{"formula": "La4 O4 Se2 Te1 Zn1(001)", "sg": "I-4m2, No. 119", "xc": "r²SCAN", "specific surface energy [J/m²]": 0.72}
{"formula": "B15 Cu15 In1 Li1 S32(1-10)", "sg": "P1, No. 1", "xc": "r²SCAN", "remark": "may be polar", "specific surface energy [J/m²]": 0.34}
{"formula": "lithium ditellurite(100)", "sg": "P21, No. 4", "xc": "r²SCAN", "specific surface energy [J/m²]": 0.30}
{"formula": "barium hexaboride(211)", "sg": "Pm-3m, No. 221", "xc": "r²SCAN+rVV10", "specific surface energy [J/m²]": 2.44}
{"formula": "Al3 Sr1(131)", "sg": "Cmcm, No. 63", "xc": "r²SCAN", "specific surface energy [J/m²]": 0.86}
{"formula": "Nb2Se9", "sg": "P-1", "case": "(-312) surface", "xc": "r²SCAN+rVV10", "specific surface energy [J/m²]": 0.19}
{"formula": "Al4 La3 O12 Sr1(411)", "sg": "Im-3m, No. 229", "xc": "r²SCAN", "specific surface energy [J/m²]": 1.53}
{"formula": "ordered Mg0.4Cd0.6Te0.2S0.8(100)", "sg": "I-4m2, No. 119", "xc": "r²SCAN+rVV10", "specific surface energy [J/m²]": 0.57}
{"formula": "WC-type ruthenium monoboride(10-10)", "xc": "r²SCAN", "specific surface energy [J/m²]": 2.75}
{"formula": "TiMnCoNiSb2", "sg": "R3m", "case": "(11-20) surface", "xc": "r²SCAN", "specific surface energy [J/m²]": 1.51}
{"formula": "As3 In1 O9(110)", "sg": "Cc, No. 9", "xc": "r²SCAN", "remark": "may be polar", "specific surface energy [J/m²]": 0.79}
{"formula": "La3Cu2Sb4", "sg": "I-42d", "case": "(100) surface", "xc": "r²SCAN", "specific surface energy [J/m²]": 0.87}
{"formula": "Be1 S5 Zn4(100)", "sg": "I-4m2, No. 119", "xc": "r²SCAN", "specific surface energy [J/m²]": 0.55}
{"formula": "As2 Be1 Si3(001)", "sg": "P-4m2, No. 115", "xc": "r²SCAN", "specific surface energy [J/m²]": 1.01}
{"formula": "Hf1 O6 Sr1 Te1(10-11)", "sg": "P312, No. 149", "xc": "r²SCAN", "remark": "may be polar", "specific surface energy [J/m²]": 1.03}
{"formula": "Ta2Co5Rh", "sg": "P4/mmm", "case": "(101) surface", "xc": "r²SCAN", "specific surface energy [J/m²]": 2.72}